ωB97M-V//ωB97X-D3(BJ) predicts that the gas-phase dissociative electron attachment e⁻ + GaFI2 → GaI2 + F⁻ (remark: not checked against measurements) has a thermodynamic threshold energy at 0 K of 1.69 eV.
ωB97M-V//ωB97X-D3(BJ) predicts that the gas-phase dissociative electron attachment e⁻ + IrCp(CO)(OH2) → Ir(CO)(OH2)⁻ + Cp (remark: not checked against measurements) has a thermodynamic threshold energy at 0 K of 2.23 eV.
PBE0-D3(BJ)//ωB97X-D3(BJ) gives the gas-phase dissociative electron attachment e⁻ + Ta(allyl)Cl4 → TaCl4⁻ + allyl (remark: not checked against measurements; a ground state's spin is unsure) a thermodynamic threshold energy at 0 K of 0.05 eV.
PBE0-D3(BJ)//ωB97X-D3(BJ) gives the reaction B2Br4(g) + e⁻ → BBr2BBr⁻(g) + Br(g) (parent molecule: diboron tetrabromide) (remark: not checked against measurements; a ground state's spin is unsure) a thermodynamic threshold energy at 0 K of 2.22 eV.
B2GP-PLYP-D3(BJ)//ωB97X-D3(BJ) predicts that the gas-phase dissociative electron attachment e⁻ + Si(O)HMe → Si(O)Me⁻ + H (remark: not checked against measurements) has a thermodynamic threshold energy at 0 K of 1.70 eV.
ωB97M-V//ωB97X-D3(BJ) gives dissociative electron ionisation of an isolated SiHFCl2 molecule into SiFCl2⁺, atomic hydrogen and 2 outgoing electrons (remark: not checked against measurements) a thermodynamic threshold energy at 0 K of 12.08 eV.
r2SCAN-D4//ωB97X-D3(BJ) predicts that dissociative electron capture by gaseous MoOCl(OH) to form the MoOCl⁻ anion and neutral OH (remark: not checked against measurements; a ground state's spin is unsure) has a thermodynamic threshold energy at 0 K of 3.26 eV.
CCSD(T)//ωB97X-D3(BJ) gives dissociative electron ionisation of an isolated SiF2(OH)2 molecule into SiF(OH)2⁺, atomic fluorine and 2 outgoing electrons (remark: not checked against measurements) a thermodynamic threshold energy at 0 K of 14.52 eV.
B2GP-PLYP-D3(BJ)//ωB97X-D3(BJ) gives the gas-phase dissociative electron attachment e⁻ + SnCl2(NMe2) → SnCl(NMe2)⁻ + Cl (remark: not checked against measurements) a thermodynamic threshold energy at 0 K of 1.31 eV.
PBE0-D3(BJ)//ωB97X-D3(BJ) predicts that the gas-phase dissociative ionization e⁻ + GaMe2Ph → GaMe2⁺ + Ph + 2 e⁻ (remark: not checked against measurements) has a thermodynamic threshold energy at 0 K of 9.52 eV.
r2SCAN-D4//ωB97X-D3(BJ) gives the gas-phase dissociative ionization e⁻ + ReO2 → ReO + O⁺ + 2 e⁻ (remark: not checked against measurements; a ground state's spin is unsure; lacks the spin-orbit correction) a thermodynamic threshold energy at 0 K of 20.97 eV.
PBE0-D3(BJ)//ωB97X-D3(BJ) gives the gas-phase ion-pair formation e⁻ + FeH2(CO)2 → FeH2(CO)⁻ + CO⁺ + e⁻ (remark: not checked against measurements) a thermodynamic threshold energy at 0 K of 13.72 eV.